Simulation summary

- In1 N1 Sc2 in P63/mmc, on the lattice of Y2InN: HSE03 density of states within about 0.2 eV of the Fermi level 0.578 states/eV per atom
- CaAgSi3 in I4mm: WC density of states within about 0.2 eV of the Fermi level 0.214 states/eV per atom
- In1 Pd3 in Pm-3m, +2% uniaxial strain along [001]: HSE06 density of states within about 0.2 eV of the Fermi level 0.453 states/eV per atom, mean Fermi velocity 5.687 10⁵ m/s, energy relative to the unstrained cell 0.793 meV/atom, uniaxial stress, positive in tension 0.754 GPa
- Ti1 W1 in Pmm2: HSE06 (remark: doubtful: the average over energy may be far from the value at the Fermi level itself, and can even change the other way) density of states within about 0.2 eV of the Fermi level 0.456 states/eV per atom
- Ga1 Ge1 Zn4 in Pmmm: r2SCAN density of states within about 0.2 eV of the Fermi level 0.293 states/eV per atom, Drude plasma energy (mean over directions) 9.730 eV, resistivity times mean free path, ρλ (mean over directions) 7.515 10⁻¹⁶ Ω m²
- La1 N1 O2 Sc2 in P-3m1: BEEF-vdW density of states within about 0.2 eV of the Fermi level 0.244 states/eV per atom
- Mo3 Nb4 V2 in P-3m1: PBEsol density of states within about 0.2 eV of the Fermi level 0.960 states/eV per atom, shear modulus (Hill average) 51.98 GPa, Young's modulus (Hill average) 144.4 GPa, elastic constant C11 275.7 GPa, elastic constant C12 180.1 GPa, elastic constant C13 184.0 GPa
- Al1 Au2 Mg1 in P63/mmc: SOGGA density of states within about 0.2 eV of the Fermi level 0.211 states/eV per atom
- Ni1 Ru1 Zr4 in I422: HSE06 density of states within about 0.2 eV of the Fermi level 0.863 states/eV per atom
- Pd4 W1 in I4/mmm: PBEsol (remark: doubtful) density of states within about 0.2 eV of the Fermi level 1.018 states/eV per atom
- CaYZn in I4mm: HSE06 density of states within about 0.2 eV of the Fermi level 0.741 states/eV per atom, mean Fermi velocity 3.601 10⁵ m/s, shear modulus (Hill average) 26.82 GPa, Young's modulus (Hill average) 64.49 GPa, elastic constant C11 70.84 GPa, elastic constant C12 16.70 GPa
- La1 P2 Y1 in P4/mmm: HSE12s density of states within about 0.2 eV of the Fermi level 0.038 states/eV per atom, shear modulus (Hill average) 56.99 GPa, Young's modulus (Hill average) 139.1 GPa, elastic constant C11 154.5 GPa, elastic constant C12 65.25 GPa, elastic constant C13 29.17 GPa
- Ca2 O3 Sc1 in Immm: LDA density of states within about 0.2 eV of the Fermi level 0.271 states/eV per atom
- Nb3 Pt2 V3 in R32: HSE06 (remark: doubtful: the average over energy may be far from the value at the Fermi level itself, and can even change the other way) density of states within about 0.2 eV of the Fermi level 1.023 states/eV per atom
- Au3 B1 Mg1 in Amm2: HISS density of states within about 0.2 eV of the Fermi level 0.252 states/eV per atom
- alpha-Ta: r2SCAN density of states within about 0.2 eV of the Fermi level 1.276 states/eV per atom, mean Fermi velocity 6.141 10⁵ m/s, Drude plasma energy (mean over directions) 8.811 eV, resistivity times mean free path, ρλ (mean over directions) 4.367 10⁻¹⁶ Ω m²; vs observed: plasma energy = 6.2 eV